Within r2SCAN, Au1 O4 Tl1 Zn2 (space group R-3m) (remark: the crystal is unstable) is found to have an energy to release solid Zn of 2.65 eV per Zn atom.
Within r2SCAN, Cu1 P2 Sc1 Zn1 (space group P3m1) is found to have an energy to release solid Zn of 0.34 eV per Zn atom and a weight loss as zinc in the first decomposition step of 20.8 %.